Calculated properties

We ran PET-MAD-S 1.6 (machine-learned potential) on a neutral Ge interstitial in Ge2Si in C2221 (24-atom cell, Ge-rich) and found that its formation energy is 2.02 eV.
We ran r2SCAN+D4 on the AlCu5(10-10) surface in P-62m (film thickness 3.8 Å) and found that its work function is 4.26 eV.
When aluminum replacing gallium (site 1 of 2) in Ga2Mg3Si3N8 in P-4 (1 of 4 replaced) is calculated with HSE06 (remark: doubtful: it includes the strain energy of another functional's geometry), the substitution energy E_sub is -1.97 eV.
We ran BEEF-vdW on Co4La2SrBaO10 in I4/mmm and found that its theoretical band-gap energy is 0.00 eV.
When neutral germanium on the silicon site in Ru2La2GeSi in P4mm (24-atom simulation cell, with respect to the elemental phases) is calculated with PBEsol, the formation energy is 0.31 eV.
When scandium replacing hafnium (site 2 of 3) in SnRu6Hf5 in Immm (Sc doping level: 20%) is calculated with r2SCAN, the length of lattice vector a is 4.544 angstrom, the b-axis length is 6.444 angstrom, the length of lattice vector c is 13.63 angstrom, the avg. dopant–NN distance (8 neighbors) is 2.803 angstrom and the per-atom volume change ΔV/V_0 is -0.801 %.
We ran r2SCAN on chromium replacing vanadium in Ni7V in Fm-3m (1 of 4 replaced) (remark: doubtful) and found that its mean density of states in a window of roughly ±0.4 eV centred on E_F is 1.131 states/eV per atom, its degree of spin polarisation around E_F is -45.04 %, its total magnetic moment per cell is 14.82 μ_B and its maximum atom-resolved spin moment is 2.989 μ_B.
When NbTi2Mg in P4/mmm is calculated with PBEsol, the cell volume per atom is 18.0 Å3/atom.